First-principles data

## low-density amorphous InGaZnO$_4$ (5.24 g/cm³), O atom (bonded to 1 Ga and 2 Zn at 1.84 to 1.95 Å), defect-free, melt-quenched sample 7
r2SCAN meta-GGA results
remark: such values missed their lab check; a learned potential made the glass
¹⁷O quadrupolar coupling constant C_Q: 5.52 MHz
EFG tensor asymmetry: 0.59